DFT results

A surface Ga atom (bonded to 3 O, and to Cl of the adsorbate; 0.1 Å above the adsorbate-free surface's top heavy atom; Ga-O 1.77 to 1.91 Å, Ga-adsorbate Cl 2.30 Å; one of 2 alike) beside reacted ZrCl4 (split into Cl3Zr (on Ga and O) and Cl (on Ga)) on bare β-Ga2O3(010) (coverage 0.73 per nm²) was studied in r2SCAN ΔSCF on r2SCAN+rVV10 geometries (remark: its lab check passed, but had no case like this; the surface is metastable, as it has a lower form; other products may be lower), where its ΔEB(Ga 2p3/2) relative to the substrate line equals 0.12 eV, its Ga 2p3/2 CLS in the initial-state approximation, relative to the substrate peak equals 0.21 eV and its final-state component of the Ga 2p3/2 CLS (referenced to the substrate line) equals -0.09 eV.